Simulation summary

We ran ωB97X-D3(BJ) on the reactant complex of the gas-phase protolysis Ir(acac)(CO)2 + HCOOH → Ir(HCOO)(CO)2 + Hacac (singlet; Hacac: acetylacetone (enol), acac: acetylacetonate) and found that its entropy relative to the separated reactants at 298 K and 1 bar is -146.7 J/(mol K) and its Hirshfeld partial charge summed over the first reactant's atoms is 0.08 e.